Computed values

Crystal & Space group & Functional & Remark & Result \\
\hline
Sr$_2$SbBr & #123 & SOGGA & without LO-TO splitting & highest phonon wavenumber at q = 0 (without LO–TO splitting) 150 cm-1 \\
Ti$_4$InGa & #12 & DFT-LDA & doubtful: it includes the strain energy of another functional's geometry & formation enthalpy -0.3 eV per atom \\
CdHg$_3$ZnSe$_5$ & #160 & GGA-PBEsol & - & formation enthalpy -0.4 eV per atom \\
AuBiOSe & #129 & rVV10 & - & formation enthalpy -0.6 eV per atom \\
TaPtCuZn & #216 & HSE & - & formation enthalpy -0.4 eV per atom \\
Ca$_3$Mg$_2$Al & #123 & BEEF-vdW & - & atomic volume 29 Å^3/atom \\
BaRhGe$_3$ & #107 & r²SCAN & - & electron-phonon resistivity at 300 K 28 uOhm cm \\
Pb2Hg3Te5 & I-4m2 & r²SCAN & - & atomic volume 40 Å^3/atom \\